crystal	space group	system	functional	remark	result
Ta$_{2}$Fe$_{6}$B	Fm$\bar{3}$m	-	HSEsol	-	density of states within about 0.4 eV of the Fermi energy 0.746 states/eV per atom; spin polarization around the Fermi energy -43.47 %; highest spin moment of any atom 2.174 Bohr magnetons
BaFeNiP2	Imm2	K substituting for Ba, 1 in 6	DFT-PBEsol	-	density of states within about 0.4 eV of the Fermi energy 0.645 states/eV per atom; net spin magnetisation per cell 0.000 Bohr magnetons; highest spin moment of any atom 1.040 Bohr magnetons
Y$_{3}$Zn$_{2}$Al$_{7}$	C2/m	-	DFT-PBEsol	-	density of states within about 0.4 eV of the Fermi energy 0.361 states/eV per atom
Pt2CuAl	P4/mmm	Li substituting for Cu, 1 in 8	DFT-r2SCAN	-	density of states within about 0.4 eV of the Fermi energy 0.218 states/eV per atom
V$_{6}$MoAl	Pm$\bar{3}$	Sn substitutional on Al (Sn$_{\mathrm{Al}}$), substitution level 1/4	BEEF-vdW	-	density of states within about 0.4 eV of the Fermi energy 1.113 states/eV per atom
V$_{6}$SnGe	Pm$\bar{3}$	-	HISS	-	density of states within about 0.4 eV of the Fermi energy 0.752 states/eV per atom
Sc$_{4}$P$_{3}$Te	P6$_{3}$/mmc	Ta substitutional on Sc (Ta$_{\mathrm{Sc}}$) (3-fold site), 12.5% Ta doping	DFT-r2SCAN	-	density of states within about 0.4 eV of the Fermi energy 0.327 states/eV per atom
HfTi5Nb2N8	I4/mmm	Fe substituting for Ti (site 1 of 2), 20% Fe	AM05	-	density of states within about 0.4 eV of the Fermi energy 0.432 states/eV per atom; spin polarization around the Fermi energy -2.46 %; net spin magnetisation per cell 2.844 Bohr magnetons; highest spin moment of any atom 2.659 Bohr magnetons
Co$_{2}$Ni$_{2}$GeSi$_{3}$	Pm	neutral Si-on-Ge antisite (Si$_{\mathrm{Ge}}$), supercell size: 32 atoms	DFT-HSE06	-	density of states within about 0.4 eV of the Fermi energy 0.197 states/eV per atom
Cs$_{2}$RbNbOF$_{5}$	I4mm	-	DFT-HSE06	doubtful: a missing or small moment may come from starting with too little spin, or none	density of states within about 0.4 eV of the Fermi energy 0.280 states/eV per atom
Ni$_{5}$CuGe$_{2}$	Pbam	Si substitutional on Ge (Si$_{\mathrm{Ge}}$), substitution level 1/8	SOGGA11	-	density of states within about 0.4 eV of the Fermi energy 0.522 states/eV per atom
Ti$_{2}$Ta$_{2}$Ru$_{3}$Cu	R3m	Ag substitutional on Cu (Ag$_{\mathrm{Cu}}$), substitution level 1/4	DFT-HSE06	-	density of states within about 0.4 eV of the Fermi energy 0.374 states/eV per atom
BaRh2Zn2	I4/mmm	-	DFT-PBEsol	-	density of states within about 0.4 eV of the Fermi energy 0.593 states/eV per atom
IrAl$_{3}$	P6$_{3}$/mmc	Ga substitutional on Ir (Ga$_{\mathrm{Ir}}$), 25% Ga doping	DFT-HSE06	-	density of states within about 0.4 eV of the Fermi energy 0.294 states/eV per atom
Ta$_{2}$W$_{3}$S$_{5}$Se$_{5}$	Cm	neutral S-on-Se antisite (S$_{\mathrm{Se}}$) (site 1 of 5), supercell size: 30 atoms	optB88-vdW	-	density of states within about 0.4 eV of the Fermi energy 0.252 states/eV per atom
MnPt$_{5}$P	P4/mmm	neutral interstitial N atom (N$_{\mathrm{i}}$), supercell size: 28 atoms	DFT-r2SCAN	-	density of states within about 0.4 eV of the Fermi energy 0.360 states/eV per atom; spin polarization around the Fermi energy 8.72 %; net spin magnetisation per cell 18.35 Bohr magnetons; highest spin moment of any atom 4.271 Bohr magnetons
VZrCN	R$\bar{3}$m	Ti substitutional on vanadium (Ti$_{\mathrm{V}}$), substitution level 1/8	DFT-r2SCAN	-	density of states within about 0.4 eV of the Fermi energy 0.414 states/eV per atom
Nb$_{6}$PtAl	Pm$\bar{3}$	-	r²SCAN+rVV10	-	density of states within about 0.4 eV of the Fermi energy 1.116 states/eV per atom
Na$_{2}$LiAu$_{3}$	P6$_{3}$/mmc	-	DFT-r2SCAN	-	density of states within about 0.4 eV of the Fermi energy 0.241 states/eV per atom
Ca2LaGaN	Cmmm	-	SG4	-	density of states within about 0.4 eV of the Fermi energy 0.801 states/eV per atom
PtAu$_{2}$Sn$_{3}$	R$\bar{3}$c	Ge substitutional on Sn (Ge$_{\mathrm{Sn}}$), substitution level 1/12	DFT-PBEsol	-	density of states within about 0.4 eV of the Fermi energy 0.377 states/eV per atom
CeRu₂P₂	I4/mmm	sulfur on the phosphorus site, substituted fraction x = 1/10	DFT-r2SCAN	-	density of states within about 0.4 eV of the Fermi energy 1.404 states/eV per atom
Sc$_{3}$As$_{2}$S	C2/c	-	vdW-DF-cx	-	density of states within about 0.4 eV of the Fermi energy 0.331 states/eV per atom
Y$_{2}$RhSi$_{3}$	P6$_{3}$/mmc	-	optB88-vdW	-	density of states within about 0.4 eV of the Fermi energy 0.327 states/eV per atom
Nb$_{4}$WC$_{2}$N$_{3}$	P$\bar{6}$m2	neutral Nb-on-W antisite (Nb$_{\mathrm{W}}$), supercell size: 40 atoms	DFT-HSE06	-	density of states within about 0.4 eV of the Fermi energy 0.274 states/eV per atom
Sc4AgAl3	Pmmm	Zr substituting for Sc (next to 8 Al), 1 in 16	r²SCAN+SOC	-	density of states within about 0.4 eV of the Fermi energy 0.654 states/eV per atom
PtAgCu$_{5}$Al	R3m	-	r²SCAN-L	-	density of states within about 0.4 eV of the Fermi energy 0.348 states/eV per atom
Y$_{2}$ZrInC	P4/mmm	Cd substitutional on In (Cd$_{\mathrm{In}}$), substitution level 1/6	DFT-r2SCAN	-	density of states within about 0.4 eV of the Fermi energy 0.413 states/eV per atom
Ni8ZnHg5Ge2	Amm2	-	DFT-PBEsol	-	density of states within about 0.4 eV of the Fermi energy 0.627 states/eV per atom
YScRhNi	F$\bar{4}$3m	neutral Rh-on-Y antisite (Rh$_{\mathrm{Y}}$), supercell size: 32 atoms	PBEsol+SOC	-	density of states within about 0.4 eV of the Fermi energy 0.638 states/eV per atom
Mo$_{2}$ReSnS$_{8}$	Imm2	-	DFT-r2SCAN	-	density of states within about 0.4 eV of the Fermi energy 0.094 states/eV per atom
cubic BaFeO$_{3}$	Pm$\bar{3}$m	K substitutional on Ba (K$_{\mathrm{Ba}}$), substitution level 1/8	DFT-r2SCAN	-	density of states within about 0.4 eV of the Fermi energy 0.186 states/eV per atom; net spin magnetisation per cell 30.98 Bohr magnetons; highest spin moment of any atom 3.295 Bohr magnetons